- gas-phase dissociative electron attachment e⁻ + SbH(iPr)2 → SbH(iPr)⁻ + iPr: PBE0-D3(BJ)//ωB97X-D3(BJ) (remark: not checked against measurements) thermodynamic threshold (T = 0 K) 0.95 eV
- amorphous indium tin zinc oxide (In:Sn:Zn = 4:1:1 in atomic ratio) with interstitial hydrogen, q = -1, d(H–In) = 1.82 Å, 1.91 Å, d_min(H···O) = 2.49 Å: r2SCAN (remark: a learned potential made the glass; this method's wavenumbers just missed their lab check) harmonic ν_max of H 1669 cm⁻¹, net Bader charge of H -0.42 e
- Ag (space group Fm-3m), in tension along [100], other stresses relaxed: PBEsol true tensile stress at 1% strain 0.55 GPa, true tensile stress at 2.5% strain 1.47 GPa, true tensile stress at 5% strain 3.17 GPa, true tensile stress at 7.5% strain 4.95 GPa, true tensile stress at 10% strain 6.76 GPa
- Au(111) + 3.4 Cl/nm² (adsorbed on the bare surface), reaction 1/2 Cl2(g) → Cl(surface), simulation cell with a 0.87 nm² cross-section parallel to the surface: rev-vdW-DF2//r²SCAN+rVV10 (remark: r2SCAN+rVV10 missed its lab check) cumulative average reaction energy up to this coverage, starting from zero -1.03 eV, incremental reaction energy, averaged from 1.1 per nm² up to this coverage -1.02 eV
- MoSi₂(110) surface step SiFCH₃(a) → SiCH₃(a) + F(a) (tetragonal phase, Mo/Si-terminated): harmonic transition-state theory on RPBE//rev-vdW-DF2 log10 k_fwd (s⁻¹) at 200 °C 6.3, log10 k_fwd (s⁻¹) at 300 °C 7.3, log10 k_fwd (s⁻¹) at 400 °C 8.0, log10(k_rev/s⁻¹) at 300 °C, per site at unit coverages 7.7
- Nb2N (space group P-31m), Cr dissolved, chemical-potential range limited by precipitation of the pure elements or by vacancies forming spontaneously, without other compounds as competing phases: RPBE on r²SCAN geometries (remark: not checked against measurements) activation energy for interstitial diffusion at equilibrium under Nb-rich conditions, referenced to the most stable site 4.63 eV, activation energy for interstitial diffusion at equilibrium under N-rich conditions, referenced to the most stable site 5.85 eV
- H-terminated Si(111) (one H per surface Si atom), etch step (*Si)Ge(OH)3 + H(g) → *Si• + GeH(OH)3(g) (H• breaking the last Ge-Si back bond, from the Ge side), computational cell spanning 1.15 nm² in the surface plane: HSE06-D3(BJ)//r²SCAN+rVV10 (remark: its k-points omit Γ, so the gap may be too wide) computed electronic gap of the starting thin slab model, counting surface states 1.85 eV, highest occupied level of the slab relative to the vacuum level before reaction -5.44 eV, pre-reaction lowest unoccupied energy level of the slab with respect to vacuum -3.59 eV, computed gap between the highest occupied and lowest unoccupied levels of the thin slab, surface states included, after the step and loss of any gaseous product 1.50 eV, vacuum-aligned highest occupied level of the product slab, free of gaseous products -5.30 eV, E_LUMO of the reacted slab (E_vac = 0, any gas product removed) -3.80 eV
- bare (0001)-oriented β-Si3N4 surface, surface Si atom (bonded to 3 N, and to F of the adsorbate; 0.4 Å below the adsorbate-free surface's top heavy atom) beside intact adsorbed SF6, θ = 0.67 nm⁻²: PBEsol ΔSCF on r²SCAN+rVV10 geometries (remark: its lab check passed, but had no case like this; the surface is metastable, as it has a lower form; at best metastable, as a reacted form is lower) Si 2p3/2 BE (vs. E_vac of the adsorbate-free surface, one-point calibration to experiment) 107.45 eV, XPS chemical shift of Si 2p3/2 from the substrate component 0.72 eV
- α-SiO2 (cristobalite) (101) functionalized with 4.9 NH2 groups per nm², etch step (*O)SiF3 + HCl(g) → *OH + SiClF3(g) (HCl breaking the last Si-O back bond; once the site has reacted with 2 HF), computational cell spanning 1.63 nm² in the surface plane: r²SCAN+rVV10 (remark: this method missed its lab check on barriers; a higher saddle may lie on the way; the surface is metastable, as it has a lower form) relative TS energy (separated reactants = 0) 0.84 eV, Ea,rev (from adsorbed products) 0.61 eV
- a-InZnO (In:Zn = 2:1), In atom (bonded to 5 O; 3.36 Å from the defect) at an O vacancy (charge 0; the missing O was bonded to 3 In; nearest metals In at 1.3 Å, In at 1.7 Å, In at 3.4 Å, Zn at 3.5 Å and In at 3.5 Å): r2SCAN (remark: such values missed their lab check, which had only other elements; a learned potential made the glass; the structure isn't a minimum in HSE06; it may ionize in a larger cell; includes a lasting rearrangement of the glass) ¹¹⁵In quadrupole coupling C_Q (eQV_zz/h) -202 MHz, EFG asymmetry parameter η 0.61
- polar orthorhombic (Pca2_1) Hf0.5Zr0.5O2, Al on 3.12% of cation sites, Sc on 3.12% of cation sites, compensating O vacancies on 1.56% of O sites, zero stress, single Hf15Zr15AlScO63 SQS cell, homogeneous polarization switching with polar and spacer layers interchanged: PBEsol (remark: not checked against measurements; another path to the same state is lower) ferroelectric switching barrier 85.3 meV per formula unit
- wurtzite AlN, Ti substitutional on Al paired with a Zr substitutional on Al, charge -2, atom: N with 2 Al at 1.78 Å, 1 Zr at 2.09 Å and 1 Ti at 2.10 Å, 2.1 Å from the defect: HSE06 ΔSCF on r²SCAN geometries (remark: such values missed their lab check) N 1s XPS chemical shift relative to the defect-free host -2.32 eV
- α-Al2O3, F substitutional on O paired with a Zr substitutional on Al, charge +1, spin 1/2, about C1 symmetry, nucleus: O with 3 Al at 1.83 to 1.99 Å and 1 Zr at 2.16 Å, 2.16 Å from the atom with the most spin: r²SCAN on HSE06 geometries (remark: in a test radical the isotropic part was over 25% off the all-electron value) ¹⁷O A_iso -9.09 MHz, anisotropic part b of the ¹⁷O hyperfine interaction (A∥ = a_iso + 2b) -5.40 MHz
- SiGe (space group F-43m) doped with V to 1.5×10²¹ cm⁻³ (6.25% substitution of Ge), neutral dopants arranged periodically in an ordered alloy, fixed undoped r2SCAN cell, without spin-orbit interaction: r2SCAN (remark: not checked against measurements) magnetic moment per dopant atom 2.33 Bohr magnetons, atom-resolved magnetic moment M(V) 2.02 Bohr magnetons, magnetic moment on the neighbours of V -0.09 Bohr magnetons
- Si dangling bond backed by two O and one Si near the SiO2/Si(111) interface, 1.4 Å into the amorphous SiO2 from interface 1, total charge 0, reaction: Si• + H2O → Si-OH + H: RPBE (remark: one path at one site in one model; the bonds that change differ from those named; the released atom ends up bonded, not free; an end point may not be fully relaxed; only one step of a longer route, starting from an intermediate; not checked against measurements) transition-state energy relative to the isolated neutral dangling bond and gas-phase H2O 0.12 eV, EFS − E(DB⁰) − E(H2O, gas) -0.48 eV
- alpha-Ge, As on a lattice site paired with In on a lattice site, ground-state configuration in each charge state: HSE06 minimum principal component of the elastic dipole tensor for q = 0 (positive = expansive) 4.9 eV, second-largest principal component of the elastic dipole tensor for charge state 0 (positive if the defect expands the lattice) 5.5 eV, P1 in the 0 charge state (elastic dipole principal values ordered P1 ≥ P2 ≥ P3, positive for dilatation of the crystal) 5.5 eV
- C in place of O with additional H near the interface of amorphous SiO2 atop amorphous InGaZnO4 in model 2, depth in a-InGaZnO4 = 6.6 Å, relative to interface 1: HISS (remark: one site in one model; a metastable level in HSE06; the glass itself may hold the carrier; the passivant doesn't stay bonded at the defect; includes a wider rearrangement of the stack; the same calculation in HSE06 missed its lab check) ε(+1/0) − E_VBM, a-InGaZnO4 3.13 eV
- (100)-oriented Si0.5Ge0.5 with a bare surface (tilted dimers, p(2×2) superstructure), Cl atom (bonded to Mo, and to Si of the surface) of intact adsorbed MoO2Cl2, θ = 0.82 nm⁻²: PBEsol ΔSCF on r²SCAN+rVV10 geometries (remark: its lab check passed, but had no case like this; one random arrangement of the alloy; at best metastable, as a reacted form is lower; less sure, as electrons probably drifted into a level that the hole pulls down) Cl 2p3/2 BE (vs. E_vac of the adsorbate-free surface, one-point calibration to experiment) 204.44 eV
- RuTi (space group Pm-3m), Rh on Ru's site: r2SCAN Rh Bader charge -1.49 e, atomic magnetic moment of rhodium 0 Bohr magnetons, V_rel 0.1 Å³, d_min(Rh-Ti) 2.68 angstrom, d_min(Rh-Ru) 3.06 angstrom
- zero-bias junction of FE ZrO2(001) (Pca2_1) with B-terminated TiB2(0001) on both sides, 8 cation layers thick, AlB2-type TiB2 strained to match the film, single domain with abrupt interfaces, polarization relative to cubic fluorite, layers numbered along the polarization direction: r²SCAN+rVV10 (remark: not checked against measurements) out-of-plane polar cation–anion displacement in cation layer 2 0.32 angstrom, out-of-plane polar cation–anion displacement in cation layer 3 0.33 angstrom, out-of-plane polar cation–anion displacement in cation layer 4 0.33 angstrom, out-of-plane polar cation–anion displacement in cation layer 5 0.34 angstrom, out-of-plane polar cation–anion displacement in cation layer 6 0.34 angstrom, out-of-plane polar cation–anion displacement in cation layer 7 0.34 angstrom
- Sc-doped polar orthorhombic HfO2 (Pca2₁) with Sc on 6.25% of cation sites and charge-compensating vacancies on 1.56% of O sites, (001) film with εxx = εyy = 0% in the film plane, one Hf30Sc2O63 SQS supercell, homogeneous reversal, former spacer layers carrying the polarization afterwards and former polar layers acting as spacers: r²SCAN+rVV10 transition-state cell volume normalized per cation site 33.13 Å³, computed band gap (at the transition state) 4.48 eV
- CH2CHNCCH2 adsorbed on Co/Si-terminated CoSi2(110): rev-vdW-DF2 (remark: the surface itself rearranges) shortest C-Si distance (adsorbate C, surface Si) 1.91 angstrom, shortest N-Co distance (adsorbate N, surface Co) 1.98 angstrom, maximum C-C bond length within the adsorbate 1.52 angstrom, longest C-N bond length in the adsorbate 1.48 angstrom
- aminated m-HfO2(001) (3.8 bridging NH2, 3.8 bridging OH per nm²) with adsorbed MoF6, coverage 0.95 per nm², reacted: split into MoF5 (on O) and F (on Hf), 1 Mo-F bond opened: RPBE-D3//r²SCAN+rVV10 (remark: not checked against measurements; the surface is metastable, as it has a lower form; other products may be lower) reactive adsorption energy relative to the gas-phase molecule (negative = exothermic) -2.35 eV
- cubic BAs (space group F-43m), C on As's site next to Si on B's site, charge 0, C3v symmetry, local vibrational mode: the highest of 9: HSE06 at r²SCAN's lattice harmonic frequency calculated in the 64-atom host supercell with one k-point 781 cm⁻¹
- HF-mediated Si–N bond scission in the SiCN model cluster SiF3-N(CH3)SiH3 in water, 3 added explicit waters, c(etchant) = 1 mol/L, along the associative path: ωB97M-V/SMD//B3LYP-D4 (remark: this method missed its lab check; ωB97M-V's Si-N barriers are far below those from measured etch rates) free energy of activation ΔG_act (25 °C, max. rise from reactants or any prior minimum) 49.4 kJ/mol, log10 of the per-bond transition state theory rate in s⁻¹ at 25 °C in 1 M etchant 4.1
- transition-state structure for B diffusing into the W(100) slab, 1.2 B/nm², most stable surface site ↔ most stable subsurface site within the top 2.15 Å: rev-vdW-DF2 (remark: the saddle leads to a state with a displaced host atom) lower of the two B vibrational frequencies perpendicular to the path (host atoms fixed) 306 cm⁻¹, vibrational wavenumber of B in the frozen host (upper of two modes normal to the path) 601 cm⁻¹
- aqueous-phase rupture of the Sn–O linkage by HF in a tin-oxo photoresist modeled as the cluster Sn(CH3)2(OH)-OSn(OH)2CH3, 3 extra explicit H2O, [etchant] = 1 M, incoming ligand coordinates to the metal first: r²SCAN-D4/SMD//B3LYP-D4 (remark: this method missed its lab check; no saddle was found, so a constrained structure stands in for it; includes the metal's uptake of water; the metal may hold too few waters; forms with a further bridge, which can be much lower, were left out) Gibbs energy of the third transition state relative to the separated reactants (Sn-O forms and Sn-O breaks, 25 °C) -10.7 kJ/mol
- rupture of the Hf–N linkage of HfF3-NHHf(OH)3, a molecular model of the oxidised hafnium nitride surface, by the F⁻ anion in aqueous medium, 3 extra explicit H2O, [etchant] = 1 M, incoming ligand coordinates to the metal first: PBE0-D3(BJ)/SMD//B3LYP-D4 (remark: this method missed its lab check; the change with temperature is unreliable; the metal has fewer neighbors than in many solids, so may react far more easily than its film; the metal may hold too few waters; ωB97M-V's barriers on metals are below measured ones; forms with a further bridge, which can be much lower, were left out) log10 of the per-bond transition state theory rate in s⁻¹ at 80 °C in 1 M etchant -1.0
- Ti-site K in amorphous Ti38B25N37, averaged over the different sites: PBEsol on r²SCAN geometries (remark: not checked against measurements; a learned potential made the glass) E_sub (vs. bulk K and bulk Ti) 4.16 eV
- Ge on Si's site near the interface of SiO2 on Si0.75Ge0.25(110) strained to Si, distance to interface 1 = 0.6 Å, in a-SiO2, O coordination number 4: r2SCAN (remark: one site in one model; shallow levels aren't counted) thermodynamically stable charge state for all Fermi levels in the Si0.75Ge0.25 gap 0.00 e
- Sr atom dissolved interstitially in amorphous SiBCN with 8% H content, charge state +2, averaged over the lowest-energy site in each cell: r2SCAN (remark: the glass is a bond-switching model; the guest binds to a flaw of the glass in some cells) q_Bader(Sr) 1.65 e, total magnetic moment 0.0 Bohr magnetons
- hexagonal La2O3 (space group P-3m1), Sr on La's site next to interstitial H, charge 0, C1 symmetry, atom: the defect's H, with 1 O, 1 Sr and 2 La as neighbours: r2SCAN maximum eigenvalue of the atom's 3×3 on-site Hessian block (all other atoms frozen) 43.0 eV/Å², middle eigenvalue of the on-site force-constant matrix with all other atoms held fixed 4.67 eV/Å², minimum principal value of the onsite force-constant tensor Φii (all other atoms clamped) 1.05 eV/Å², decrease in harmonic zero-point energy on replacing hydrogen with deuterium 89 meV